First-principles data

When the gas-phase reaction CH3OH → CH3 + OH is calculated with ωB97M(2)//PBE0-D3(BJ), the molar enthalpy of reaction at 298 K is 386.8 kJ mol⁻¹.

When the gas-phase reaction AlH2(dmap) → AlH2(CH3N(CH2)CH3) + CH3CHO (dmap: 1-dimethylamino-2-propoxide) is calculated with rev-vdW-DF2//PBE0-D3(BJ) (remark: not checked against measurements), the molar enthalpy of reaction at 298 K is 235.4 kJ mol⁻¹.

When the abstraction reaction HfCl4 + H → HfCl3 + HCl in the gas phase is calculated with ωB97M-V//ωB97X-D3(BJ) (remark: this method missed its lab check on transition metals' reaction enthalpies; strong spin-orbit coupling is left out), the enthalpy change from reactants to products at 298 K is 66.4 kJ mol⁻¹, the Gibbs free energy of reaction at 100 °C and 1 bar is 47.3 kJ mol⁻¹, the Gibbs free energy of reaction at 200 °C and 1 bar is 42.6 kJ mol⁻¹, the Gibbs free energy of reaction at 300 °C and 1 bar is 38.1 kJ mol⁻¹ and the Gibbs free energy of reaction at 400 °C and 1 bar is 34.0 kJ mol⁻¹.

We ran CCSD(T)//ωB97X-D3(BJ) on the metathesis reaction WF6 + SiH(CH3)3 → WHF5 + SiF(CH3)3 in the gas phase (remark: not checked against measurements) and found that its enthalpy change from reactants to products at 298 K is 12.2 kJ mol⁻¹.

We ran PBE0-D3(BJ) on the gas-phase reaction Zr(vinyl)4 → ZrH(vinyl)3 + C2H2 (remark: not checked against measurements) and found that its reaction enthalpy change, ΔH_rxn (298 K) is 186.6 kJ mol⁻¹ and its entropy of reaction, ΔS_rxn (T = 298 K, P = 1 bar) is 119 J/(mol K).

When the gas-phase reaction Hf(CH3)2Cp2 + cyclo[CH2SiH2CH2SiH2] → Hf(CH2SiH2CH2SiH2(cyclo[CHCHCHCHCH]))(CH3)2Cp (second reactant: a molecular model of a carbosilane ring of two Si; surface modeled: a low-k organosilicate) is calculated with PW6B95-D3(BJ)//ωB97X-D3(BJ) (remark: not checked against measurements), the enthalpy change from reactants to products at 298 K is 84.0 kJ mol⁻¹.

We ran ωB97M-V//PBE0-D3(BJ) on the gas-phase reaction vtms → Si(CH3)3 + CH2CH (vtms: vinyltrimethylsilane, SiC5H12) (remark: not checked against measurements) and found that its molar enthalpy of reaction at 298 K is 426.5 kJ mol⁻¹.

When the gas-phase reaction GaMe2(OiPr) → GaHMe2 + Me2CO is calculated with ωB97M(2)//PBE0-D3(BJ) (remark: not checked against measurements), the reaction enthalpy change, ΔH_rxn (298 K) is 121.9 kJ mol⁻¹.